Simulation summary

[r2SCAN+rVV10 with HSE06 band edges] CdTe, As at the Cd position, each chemical potential set to the energy per atom of the pure element (remark: not checked against measurements): defect formation energy with EF halfway between the VBM and CBM = 2.23 eV, thermodynamically stable charge state at EF = E_VBM + Eg/2 = 1 e
[DFT-r2SCAN] BAs (F-43m), interstitial Be at the core of the 30° Shockley partial dislocation with B core atoms, Burgers vector 1/6⟨112⟩, line along ⟨110⟩, glide plane (111), core structure: glide set, with its core atoms paired along the line, one defect per 13.5 Å of line (remark: this method missed its lab check in Si): defect–dislocation interaction energy at defect charge q = 0, with attraction counted as positive = 3.44 eV
[rev-vdW-DF2] adsorbed atomic H on Si-terminated, (112)-oriented tetragonal WSi2 predosed with F to a coverage of 7.2 × 10¹⁴ atoms/cm², A = 1.24 nm² (remark: this method missed its lab check on clean surfaces; the surface itself rearranges; may include a further rebuilding of the surface): reaction energy of formation from gaseous H2 = -0.30 eV, change in adsorption energy relative to the clean surface (positive = weaker binding) = 0.28 eV
[DFT-r2SCAN] monoclinic ZrO2 (P21/c), Mg on Zr's site next to Ta on Zr's site, charge -1: O Bader charge averaged over 2 atoms located 3.1 Å from the center of the defect = -1.29 e, Bader partial charge q on one zirconium atom lying 3.1 Å from the defect center = 2.65 e, O Bader charge averaged over 2 atoms located 3.2 Å from the center of the defect = -1.33 e, Bader partial charge q on one oxygen atom lying 3.8 Å from the defect center = -1.33 e, Bader partial charge q on one oxygen atom lying 3.9 Å from the defect center = -1.36 e, Bader partial charge q on one zirconium atom lying 4.3 Å from the defect center = 2.65 e